DFT-PBEsol run on ordered CdS0.25Se0.5Te0.25 in P4/mmm finished: lowest optical phonon at the zone centre (negative if imaginary) = 14.14 cm⁻¹
DFT-r2SCAN run on ZrPtSn in P-62m finished: lowest optical phonon at the zone centre (negative if imaginary) = -56.39 cm⁻¹
DFT-PBEsol run on ordered Zr0.5Ti0.5NiCuIn in P-4m2, on the lattice of ZrTiPd2Cu2In2 finished: lowest optical phonon at the zone centre (negative if imaginary) = 26.09 cm⁻¹
DFT (LDA) run on barium hexafluorohafnate in R-3m finished: lowest optical phonon at the zone centre (negative if imaginary) = -72.98 cm⁻¹
DFT-HSE06 run on Mn2PtGe in P4/mmm, -3.6% uniaxial strain along [100], other dimensions held finished: lowest optical phonon at the zone centre (negative if imaginary) = 94.17 cm⁻¹
DFT-PBEsol run on Rb2LiIrBr6 in P-3m1, -2.4% biaxial strain in the (11-20) plane finished: lowest optical phonon at the zone centre (negative if imaginary) = 21.76 cm⁻¹, mean electronic relative permittivity = 3.747, long-wavelength refractive index (mean over directions) = 1.936
PET-OMAD-S (machine-learned potential) run on C16 RhZr2 finished: lowest optical phonon at the zone centre (negative if imaginary) = 80.52 cm⁻¹
DFT-PBEsol run on CsCaP in P4/nmm, +1% biaxial strain in the (001) plane finished: lowest optical phonon at the zone centre (negative if imaginary) = 47.74 cm⁻¹, mean electronic relative permittivity = 6.049, long-wavelength refractive index (mean over directions) = 2.459, birefringence (extraordinary less ordinary index) = -0.026
DFT-PBEsol run on CdPt2Si2 in C2/m, on the lattice of MgPt2Si2 finished: lowest optical phonon at the zone centre (negative if imaginary) = 68.76 cm⁻¹
MACE-MPA-0 (machine-learned potential) run on TaNbCN in Pmn21 finished: lowest optical phonon at the zone centre (negative if imaginary) = 108.1 cm⁻¹
DFT-PBEsol run on HfSeH2 in R3m, -2.25% biaxial strain in the (0001) plane, other dimensions held finished: lowest optical phonon at the zone centre (negative if imaginary) = 177.9 cm⁻¹
MEAM (force field) run on alpha-titanium, +1.5% shear strain between [11-20] and [1-100] finished: lowest optical phonon at the zone centre (negative if imaginary) = 169.7 cm⁻¹
DFT-PBEsol run on Ag3SbTe3 in R3c finished: lowest optical phonon at the zone centre (negative if imaginary) = 20.66 cm⁻¹
PET-OMat-S (machine-learned potential) run on Co2PtNi in I4/mmm finished: lowest optical phonon at the zone centre (negative if imaginary) = 149.5 cm⁻¹
DFT-r2SCAN run on WAlO4 in C2/m, -1% biaxial strain in the (010) plane finished: lowest optical phonon at the zone centre (negative if imaginary) = 149.5 cm⁻¹
PET-OMat-S (machine-learned potential) run on In2Au4AsBi in I4/mmm (remark: doubtful: it relaxed to a cell whose proportions differ from the given one's by over 8%) finished: lowest optical phonon at the zone centre (negative if imaginary) = -36.74 cm⁻¹
DFT-r2SCAN run on BaIr2Cu in R3m, -1.2% biaxial strain in the (0001) plane finished: lowest optical phonon at the zone centre (negative if imaginary) = 51.76 cm⁻¹
DFT-HSE06 run on FeGa in P6/mmm finished: lowest optical phonon at the zone centre (negative if imaginary) = 52.54 cm⁻¹
MACE-MPA-0 (machine-learned potential) run on ordered W0.8Mo0.2N in P-6m2 finished: lowest optical phonon at the zone centre (negative if imaginary) = 72.56 cm⁻¹
DFT (LDA) run on Hg4S2SeTe in R3m finished: lowest optical phonon at the zone centre (negative if imaginary) = 15.64 cm⁻¹
DFT-PBEsol run on BaAgSn3 in I4mm, on the lattice of BaCuSn3 finished: lowest optical phonon at the zone centre (negative if imaginary) = 56.09 cm⁻¹
DFT-HSE06 run on TiPdCuIn in F-43m finished: lowest optical phonon at the zone centre (negative if imaginary) = 116.7 cm⁻¹
MACE-MPA-0 (machine-learned potential) run on ZrFe2Ga in Fm-3m, on the lattice of TiFe2Ga finished: lowest optical phonon at the zone centre (negative if imaginary) = 242.6 cm⁻¹
HSE06+D3(BJ) run on ordered Zr0.5Ti0.5S3 in Pm, +5.4% shear strain between [010] and [001] finished: lowest optical phonon at the zone centre (negative if imaginary) = 86.50 cm⁻¹